Simulation summary

When SbO2At [Cmcm, no. 63] (biaxially strained by +2% in the (001) plane, cell otherwise fixed) is calculated with rVV10, the energy relative to the unstrained structure is 7.757 meV per atom and the ⟨σ_∥⟩ (tension positive) is 2.721 GPa.

When MgCu2GeSe4 [I-42m, no. 121] (uniaxial strain ε = +1.5% along [001]) is calculated with r²SCAN, the energy relative to the unstrained structure is 0.670 meV per atom and the uniaxial stress (+ tensile, − compressive) is 0.642 GPa.

We ran r²SCAN on In5GaAs2Sb4 [C2, no. 5] ((001) plane strained biaxially by +3%) and found that its energy relative to the unstrained structure is 14.50 meV per atom and its ⟨σ_∥⟩ (tension positive) is 2.375 GPa.

We ran PET-OMat-S (machine-learned potential) on Cu2ZnSnS4 [I-4, no. 82] ((001) plane strained biaxially by +2.4%) and found that its energy relative to the unstrained structure is 5.317 meV per atom and its ⟨σ_∥⟩ (tension positive) is 1.704 GPa.

We ran optB86b-vdW on zinc-blende CdSe [F-43m, no. 216] (uniaxial strain ε = +1.5% along [110]) and found that its energy relative to the unstrained structure is 0.774 meV per atom and its uniaxial stress (+ tensile, − compressive) is 0.572 GPa.

We ran PET-MAD-S 1.6 (machine-learned potential) on Cs2TiSe3 [Cmcm, no. 63] ((010) plane strained biaxially by +2%) and found that its energy relative to the unstrained structure is 3.605 meV per atom and its ⟨σ_∥⟩ (tension positive) is 0.795 GPa.

When SrCa4CdSe6 [C2/m, no. 12] ((010) plane strained biaxially by -1.2%) is calculated with GGA-PBEsol, the energy relative to the unstrained structure is 2.361 meV per atom and the ⟨σ_∥⟩ (tension positive) is -1.253 GPa.

When beta-WB [Cmcm, no. 63] (uniaxial strain ε = +1.2% along [010]) is calculated with PET-OMat-S (machine-learned potential), the energy relative to the unstrained structure is 1.391 meV per atom and the uniaxial stress (+ tensile, − compressive) is 3.512 GPa.

We ran PET-OMAD-S (machine-learned potential) on MgCd2S3 [P-3m1] (-1.5% biaxial strain in the (0001) plane, other dimensions held) and found that its energy relative to the unstrained structure is 5.023 meV per atom and its ⟨σ_∥⟩ (tension positive) is -2.928 GPa.

When ThOsH6 [R-3m, no. 166] (biaxially strained by +3% in the (10-10) plane, cell otherwise fixed) is calculated with r2SCAN+rVV10, the energy relative to the unstrained structure is 11.72 meV per atom and the ⟨σ_∥⟩ (tension positive) is 6.853 GPa.

When In5N4P [R3m] (-0.75% uniaxial strain along [0001]) is calculated with PET-OMat-S (machine-learned potential), the energy relative to the unstrained structure is 0.533 meV per atom and the uniaxial stress (+ tensile, − compressive) is -1.254 GPa.

When Au2Ga2Te3Se [C2, no. 5] ((001) plane strained biaxially by -1.2%) is calculated with r²SCAN, the energy relative to the unstrained structure is 1.922 meV per atom and the ⟨σ_∥⟩ (tension positive) is -0.903 GPa.